Computed values

[DFT (PBEsol)] LaAu₂AgZn₂ in P3̄m1: formation energy per atom = -0.5 eV per atom
[DFT (LDA)] KZrF₅ in Immm: formation energy per atom = -3.8 eV per atom
[DFT (PBEsol)] Na₂ZnGeCl₆ in R3: formation energy per atom = -1.3 eV per atom
[DFT (r2SCAN)] Li₂YRhO₄ in P2/m: formation energy per atom = -2.3 eV per atom
[TM] ScHf₅ in P6̄2m: formation energy per atom = 0.0 eV per atom
[DFT (PBEsol)] Rb2TiBr6 in Fm-3m: formation energy per atom = -1.6 eV per atom; vs measured: formation enthalpy -1517 kJ/mol
[optPBE-vdW] AuSeCl in P1̄: formation energy per atom = -0.3 eV per atom
[hybrid DFT (HSE06)] Be₂CdZn₂Se₅ in R3m (remark: doubtful: it includes the strain energy of another functional's geometry): formation energy per atom = -0.8 eV per atom
[DFT (PBEsol)] Mg₄CdO₅ in C2/m: formation energy per atom = -2.4 eV per atom
[hybrid DFT (HSE06)] Ca6SiGeO2 in Imm2: formation energy per atom = -1.6 eV per atom
[SevenNet-l3i5+D3(BJ) (machine-learned potential)] NaInGeO₄ in I4̄: formation energy per atom = -1.6 eV per atom
[BEEF-vdW] CdNbPt₂ in P4/mmm: formation energy per atom = -0.5 eV per atom
[r²SCAN+D3(BJ)-ATM] Rb4H2O2BrCl in Pm (remark: doubtful: it includes the strain energy of another functional's geometry): formation energy per atom = -1.7 eV per atom
[DFT (PBEsol)] TiTaIn₂ in P4/mmm: formation energy per atom = 0.0 eV per atom
[DFT (PBEsol)] BaMg₂Sb₂ in I4/mmm: formation energy per atom = -0.8 eV per atom
[MS2] Na₂AgAuSe₂ in P6̄m2 (remark: doubtful: it includes the strain energy of another functional's geometry): formation energy per atom = -0.5 eV per atom
[rev-vdW-DF2] Zn₃ScAlS₆ in R3m (remark: doubtful: it includes the strain energy of another functional's geometry): formation energy per atom = -1.1 eV per atom
[DFT (PBEsol)] MoSiGe in P3₂12: formation energy per atom = -0.4 eV per atom
[hybrid DFT (HSE06)] In2AuAlSb2P2 in P1 (remark: doubtful: it includes the strain energy of another functional's geometry): formation energy per atom = -0.2 eV per atom
[DFT (LDA)] Zn₂InNO₂ in Cmc2₁ (remark: doubtful: it includes the strain energy of another functional's geometry): formation energy per atom = -1.2 eV per atom
[optB86b-vdW] MoWGe₄ in Cmmm: formation energy per atom = -0.1 eV per atom
[r²SCAN+SOC] Ti₃Ta₃C₄N₂ in P4mm: formation energy per atom = -1.1 eV per atom
[DFT (r2SCAN)] Sc₂H₂O₂SeS in Pm: formation energy per atom = -2.1 eV per atom
[DFT (r2SCAN)] SrPbCdO₂Br₂ in Cm: formation energy per atom = -1.8 eV per atom
[DFT (PBEsol)] Lu₂Ga in I4/mmm: formation energy per atom = -0.4 eV per atom
[BEEF-vdW] GaB2N2As in P3m1: formation energy per atom = 0.0 eV per atom
[vdW-DF2] KTaN₂ in I4̄2d: formation energy per atom = -1.2 eV per atom
[PET-OMAD-S (machine-learned potential)] Sb₂AlNAs₂ in P3m1: formation energy per atom = 0.3 eV per atom
[r²SCAN+D3(BJ)-ATM] ScNbO₄ in Pnc2: formation energy per atom = -3.4 eV per atom
[hybrid DFT (HSE06)] Ag₃PtCu₂Al₂ in Fmmm: formation energy per atom = -0.2 eV per atom
[SCAN] HgCd₃S₂Te₂ in P3m1 (remark: doubtful: it includes the strain energy of another functional's geometry): formation energy per atom = -0.5 eV per atom
[hybrid DFT (HSE06)] Ba₃Hf₂TiP₆ in C2/m: formation energy per atom = -1.2 eV per atom